DFT results

Q: What does HSE06 on r2SCAN geometries give for an O atom (bonded to 1 In, 1 Ga and 1 Zn; 2.60 Å from the defect) at an O vacancy holding two H (charge +2; as one H on metal and a hydroxyl; the missing O was bonded to 3 Ga; nearest metals Ga at 1.6 Å, Ga at 2.1 Å, Ga at 2.7 Å, Ga at 2.9 Å and In at 3.4 Å) in InGaZnO4 (amorphous, quench rate = 3 K/ps) (remark: such values missed their lab check; a learned potential made the glass; includes a lasting rearrangement of the glass)?
A: The ¹⁷O C_Q is 6.25 MHz.